{"formula": "LaZnAl", "sg": "P4/nmm", "case": "Y substituting for La, 12.5% Y", "xc": "PBEsol", "DOS within ~0.4 eV of E_F [states/eV per atom]": 0.819}